First-principles data

r²SCAN+rVV10 with HSE06 band edges run on trigonal SrMg2Sb2 (10-11)/orthorhombic Ca2Ge (100) junction finished: ΔE_v (SrMg2Sb2 relative to Ca2Ge) = -0.608 eV, ΔE_c (SrMg2Sb2 relative to Ca2Ge) = -0.00793 eV
r²SCAN+rVV10 run on hexagonal PtSb (10-11)/fcc Cu (111) finished: separation work = 2.40 J/m^2, shortest nearest-neighbour distance across the interface = 2.41 angstrom, Φ(PtSb) − Φ(Cu) = 0.0789 eV
HSE06 + SOC run on In0.0625Al0.9375N–AlN heterointerface, pseudomorphic on In0.0625Al0.9375N(10−10) (remark: this method failed a lab check: barrier for holes) finished: ΔE_v (In0.0625Al0.9375N relative to AlN) = 0.170 eV
r²SCAN+rVV10 with HSE06 band edges run on cubic CdS (110)/cubic PbS (100) junction, fit 3 finished: ΔE_v (CdS relative to PbS) = -1.05 eV, ΔE_c (CdS relative to PbS) = 0.617 eV
r²SCAN with HSE06 band edges run on W3Nb on amorphous Al2O3 (remark: a learned potential made the glass; doubtful) finished: Schottky barrier Φ_p = 4.28 eV
r²SCAN+rVV10 with HSE06 band edges run on P-3m1 HfTe2(0001) on R-3 ZnTiO3(0001) (remark: this method failed a lab check: a barrier's change between two metals on one substrate) finished: Schottky barrier Φ_n = 2.65 eV, Schottky barrier Φ_p = 2.11 eV
r²SCAN+rVV10 run on cubic ScPt3 (100)/rhombohedral RbDyS2 (11-20), fit 2 finished: shortest nearest-neighbour distance across the interface = 2.38 angstrom, dipole-induced potential shift at the interface = 2.22 eV
r²SCAN+rVV10 run on I4/mmm TaNi2(110) on Fm-3m LaMg3(111) finished: separation work = 2.80 J/m^2, shortest nearest-neighbour distance across the interface = 2.48 angstrom, Φ(TaNi2) − Φ(LaMg3) = 1.47 eV